DFT results

## hexagonal Lu5Tl3 in P63/mcm, r2SCAN structure
r2SCAN+SOC + Boltzmann transport with a constant relaxation time results
remark: the same calculation in r2SCAN missed its lab check on Hall coefficients for a constant mean free path; the mean Hall coefficient's sign depends on the scattering that is assumed
ordinary low-field Hall coefficient R_H for B ∥ a at 295 K (negative for electrons): -12.4 ×10⁻¹⁰ m³/C
ordinary part of the weak-field Hall coefficient at 295 K for H//c (R_H < 0 if electron-like): -10.1 ×10⁻¹⁰ m³/C
low-field ordinary Hall constant at 295 K, averaged over field directions (positive if hole-like): -11.6 ×10⁻¹⁰ m³/C

## BH3 adsorbed on Mo(110) precovered with 6.2 Br per nm², 1.12 nm² cell
r2SCAN+rVV10//rev-vdW-DF2 results
remark: the same calculation in rev-vdW-DF2 missed its lab check on clean surfaces
E_ad (negative = bound): -2.47 eV
E_ads − E_ads(clean surface), positive if weaker: 0.71 eV

## Si(100)-(2×1), with one Cl on each dimer atom, C atom (in C4H12HfO4; bonded to 3 H and O; one of 4 alike) of reacted Hf(OMe)4 (turned into C4H12Cl2HfO4 (with Cl2 from the slab, on Si)), coverage 0.85 per nm²
r2SCAN on r2SCAN+rVV10 geometries results
remark: other products may be lower
Bader atomic charge q(C) in the electronic ground state: 0.54 e
Bader charge of C with the core hole (hole charge included): -0.51 e
adsorbate Bader electron gain in the core-hole state (overstates charge transfer): 0.15
peak-to-peak variation of the initial-state carbon 1s shift among like atoms: 0.53 eV

## bare TiN(100), reaction SiMe2(NMe2)2 → C6H17N2Si* + H* (by C-H scission, with the H going to the surface's N; SiMe2(NMe2)2 = bis(dimethylamino)dimethylsilane), 1.16 nm² cell, gas at 10 Pa
transition-state theory on optB88-vdW//r2SCAN+rVV10 results
remark: r2SCAN+rVV10 missed its lab check on sticking probabilities; the product can fall back, so it assumes a further step that takes 1 s; with estimated vibrations
base-10 logarithm of the per-site net rate in s⁻¹ at 150 °C, assuming no competing reactions: -14.6
base-10 logarithm of the per-site net rate in s⁻¹ at 250 °C, assuming no competing reactions: -14.8
base-10 logarithm of the per-site net rate in s⁻¹ at 350 °C, assuming no competing reactions: -14.9
base-10 logarithm of the per-site net rate in s⁻¹ at 450 °C, assuming no competing reactions: -14.9